DFT results

a near-interface V_O–H defect in the o-Hf0.5Zr0.5O2(100)/a-Al2O3 stack (0.7 Å into the a-Al2O3 from interface 1) was studied in r2SCAN meta-GGA (remark: one site in one model; a lower structure may be missing; the passivant doesn't stay bonded at the defect; its depth differs with its charge; not checked against measurements), where its binding energy (positive if bound) relative to interstitial H 5.4 Å into the amorphous Al2O3 (Fermi level at the VBM of orthorhombic Hf0.5Zr0.5O2) equals -0.57 eV.